| crystal | case | functional | remark | result |
|---|---|---|---|---|
| HCl adsorbed on H-terminated 4H-SiC(000-1), with one H on each top C atom | undissociated, 1.02 molecules/nm² | RPA+rSE@PBEsol//r2SCAN+rVV10 | not checked against measurements | adsorption energy (negative if bound) -0.16 eV |
| NMe2Pr adsorbed on α-cristobalite SiO2(101) with 4.9 single silanols per nm² | undissociated, 0.61 molecules/nm² | ωB97M-V//r2SCAN+rVV10 | the same calculation in r2SCAN+rVV10 missed its lab check | adsorption energy (negative if bound) -0.93 eV |
| CH3 adsorbed on the mixed aluminum/scandium-terminated (111) face of Al3Sc already carrying 16.4 aluminum adatoms per square nanometer | lateral cell area: 1.16 nm² | rev-vdW-DF2 | this method missed its lab check on clean surfaces; the surface itself rearranges | adsorption energy (negative if bound) -2.64 eV; change in adsorption energy from the clean surface (positive if weaker) -0.47 eV |
| adsorbed AlH2F on Al-terminated RuAl(100) | - | optB88-vdW//rev-vdW-DF2 | the same calculation in rev-vdW-DF2 missed its lab check | adsorption energy (negative if bound) -2.38 eV; formation energy (against Al(s), HF(g) and H2(g)) -3.05 eV |
| butanal adsorbed on Si0.5Ge0.5(100)-(2×1), with one H on each dimer atom | coverage 0.82 per nm², intact | r2SCAN+rVV10 | not checked against measurements; one random arrangement of the alloy; at best metastable, as a reacted form is lower in r2SCAN+rVV10 | adsorption energy (negative if bound) -0.36 eV |
| atomic Cl adsorbed on amorphous Si3N4 with 4.3 NH2 and 4.3 NH per nm² | adsorbate loading of 0.86 per nm² | RPBE-D3//r2SCAN+rVV10 | not checked against measurements; one small patch, and a learned potential made the glass; the surface is metastable, as it has a lower form; a bond of the surface opens | adsorption energy (negative if bound) -2.31 eV; adsorption energy (against half a free Cl2 molecule) -1.02 eV |
| NH3 adsorbed on hydroxylated rutile SnO2(110), with 4.7 terminal OH and 4.7 bridging OH per nm² | coverage 0.78 per nm², intact | RPBE-D3//r2SCAN+rVV10 | not checked against measurements; depends on the slab's thickness; at best metastable, as a reacted form is lower in r2SCAN+rVV10 | adsorption energy (negative if bound) -0.53 eV |
| Ga(iPr)3 adsorbed on hydroxylated α-Al2O3(0001), with 15.3 bridging OH per nm² | undissociated, 0.73 molecules/nm² | rev-vdW-DF2//r2SCAN+rVV10 | not checked against measurements | adsorption energy (negative if bound) -0.88 eV |
| O2 on the Al/Co-terminated (110) surface of CoAl | - | optB88-vdW//rev-vdW-DF2 | the same calculation in rev-vdW-DF2 missed its lab check; some starts fell apart, so it may be short-lived | adsorption energy (negative if bound) -2.33 eV; formation energy (against H2O(g) and H2(g)) 2.44 eV |
| HCl on the bare p(2×2)-reconstructed Si(100) surface with buckled dimers | undissociated, 0.85 molecules/nm² | RPA+rSE@PBEsol//r2SCAN+rVV10 | not checked against measurements; at best metastable, as a reacted form is lower in r2SCAN+rVV10 | adsorption energy (negative if bound) -0.33 eV |
| GeH4* on hexagonal La2O3(0001) hydroxylated to 10.0 OH per nm² | undissociated, 0.83 molecules/nm² | HSE06-D3//r2SCAN+rVV10 | not checked against measurements; one of several forms of this termination; the surface is metastable, as it has a lower form | adsorption energy (negative if bound) -0.45 eV |
| Rh(CH2CHCH2)3 on the (111) surface of rhodium | - | optB88-vdW//rev-vdW-DF2 | the same calculation in rev-vdW-DF2 missed its lab check | adsorption energy (negative if bound) -1.33 eV; formation energy (against Rh(s), CH4(g) and H2(g)) 9.03 eV |
| Hf(NEtMe)4 adsorbed on bare monoclinic HfO2(-111) | undissociated, 0.76 molecules/nm² | HSE06-D3//r2SCAN+rVV10 | not checked against measurements | adsorption energy (negative if bound) -4.02 eV |
| H2O adsorbed on Ge(100)-(2×1), with one H on each dimer atom | coverage 0.78 per nm², intact | rev-vdW-DF2//r2SCAN+rVV10 | not checked against measurements | adsorption energy (negative if bound) -0.21 eV |
| TiF4 on the Si/Ti-terminated C54 TiSi2(131) surface (a < b < c setting) | - | r2SCAN+rVV10//rev-vdW-DF2 | the same calculation in rev-vdW-DF2 missed its lab check; some starts fell apart, so it may be short-lived | adsorption energy (negative if bound) -2.91 eV; formation energy (against Ti(s), HF(g) and H2(g)) -8.85 eV |
| HCl adsorbed on bare Cu(110) | coverage 0.93 per nm², intact | rev-vdW-DF2 | the same calculation in r2SCAN+rVV10 missed its lab check; at best metastable, as a reacted form is lower in r2SCAN+rVV10 | adsorption energy (negative if bound) -0.31 eV |
| C2H6 on unpassivated, bare Ni(111) | undissociated, 1.20 molecules/nm² | vdW-DF2 | the same calculation in r2SCAN+rVV10 missed its lab check | adsorption energy (negative if bound) -0.21 eV |
| Ru(C2H5)Cp(CO)2 adsorbed on Ru(10-15) precovered with 8.9 NH per nm² | lateral cell area: 1.69 nm² | RPBE//rev-vdW-DF2 | the same calculation in rev-vdW-DF2 missed its lab check on clean surfaces | adsorption energy (negative if bound) 1.33 eV |
| NH3 adsorbed on Mo(110) precovered with 2.7 CH2CHCH2 per nm² | 1.12 nm² cell | RPBE//rev-vdW-DF2 | the same calculation in rev-vdW-DF2 missed its lab check on clean surfaces | adsorption energy (negative if bound) -0.30 eV; change in adsorption energy from the clean surface (positive if weaker) 0.37 eV |
| CF2 adsorption on clean P6_3mc ZnO(10-10) | undissociated, 0.75 molecules/nm² | RPBE-D3//r2SCAN+rVV10 | not checked against measurements; a bond of the surface opens | adsorption energy (negative if bound) -2.10 eV |
| adsorbed TaI3 on Al-terminated Al3Ta(110) | - | optB88-vdW//rev-vdW-DF2 | the same calculation in rev-vdW-DF2 missed its lab check | adsorption energy (negative if bound) -4.62 eV; formation energy (against Ta(s), HI(g) and H2(g)) -4.47 eV |
| TiCl4/TiN(100) adsorption system with a bare substrate | undissociated, 0.86 molecules/nm² | vdW-DF2 | the same calculation in r2SCAN+rVV10 missed its lab check | adsorption energy (negative if bound) -3.28 eV |
| SiMe3(NMe2) adsorbed on bare GaAs(110) | undissociated, 0.74 molecules/nm² | r2SCAN+rVV10 in VASP | this method missed its lab check | adsorption energy (negative if bound) -1.07 eV |
| H2S* on rutile TiO2(110) fluorinated with 5.2 on-top and 5.2 bridging F per nm² | undissociated, 0.87 molecules/nm² | RPBE-D3//r2SCAN+rVV10 | not checked against measurements; the gap nearly closes, so it's sensitive to the cell and method; depends on the slab's thickness; the surface is metastable, as it has a lower form | adsorption energy (negative if bound) -0.23 eV |